DFT results

Crystal & Symmetry & Theory & Calculated least direct gap by G0W0 with spin-orbit coupling [eV] & Calculated excess of the least direct gap over the band gap by G0W0 with spin-orbit coupling [eV] \\
\hline
monoclinic AgMgGaTe3 & Cm & G0W0@r2SCAN (with r2SCAN's spin-orbit coupling added) & 1.23 & 0.00 \\
tetragonal ordered BaSe0.75S0.25 & I4/mmm & G0W0@r2SCAN (with r2SCAN's spin-orbit coupling added) & 3.51 & 0.00 \\
tetragonal Mg3Ta2O8 & I41/a & G0W0@r2SCAN (with r2SCAN's spin-orbit coupling added) & 6.71 & 0.02 \\
InAlSb2 & P-4m2 & G0W0@r2SCAN (with r2SCAN's spin-orbit coupling added) & 1.08 & 0.00 \\
Bi3InTa4O16 & P1 & G0W0@r2SCAN (with r2SCAN's spin-orbit coupling added) & 4.31 & 0.04 \\
GaAlSb2 & R3m & G0W0@r2SCAN (with r2SCAN's spin-orbit coupling added) & 0.93 & 0.00 \\
baddeleyite-type NbON & P21/c & G0W0@r2SCAN (with r2SCAN's spin-orbit coupling added) & 2.71 & 0.16 \\
geikielite (MgTiO3) & R-3 & G0W0@r2SCAN & 6.01 & 0.02 \\
ZnIn2Se4 & I-4 & G0W0@r2SCAN (with r2SCAN's spin-orbit coupling added) & 2.09 & 0.00 \\
orthorhombic Nb2AsO6F & Imma & G0W0@r2SCAN (with r2SCAN's spin-orbit coupling added) & 2.94 & 0.05 \\
ordoñezite (ZnSb2O6) & - & G0W0@r2SCAN (with r2SCAN's spin-orbit coupling added) & 3.24 & 0.00 \\
tetragonal Ag2MgGeO4 & I-4 & G0W0@r2SCAN (with r2SCAN's spin-orbit coupling added) & 2.46 & 0.19 \\